Simulation summary

rev-vdW-DF2 run on Co(CH2CHCH2) adsorbate on CoSi2(111), Si-terminated finished: d(Co_ads–Si_surf), shortest = 2.32 Å, minimum Co-Co bond length between adsorbate and surface = 2.65 Å, longest intra-adsorbate Co-C bond length = 2.12 Å, d(C–H) in the adsorbate = 1.09 Å, C–C bond distance in the adsorbate = 1.42 Å
rev-vdW-DF2 run on Co(CH2CHCH)(CO)3 adsorbed on Co/Si-terminated CoSi(100) precovered with 14.1 Si per nm², 1.56 nm² cell (remark: the surface itself rearranges; an adsorbed state may be short-lived) finished: d(Co_ads–Si_surf), shortest = 2.29 Å, d(C_ads–Si_surf), shortest = 1.88 Å, d(O_ads–Si_surf), shortest = 1.67 Å, longest intra-adsorbate Co-C bond length = 2.30 Å, maximum C-C bond length within the adsorbate = 1.49 Å, longest intra-adsorbate C-O bond length = 1.43 Å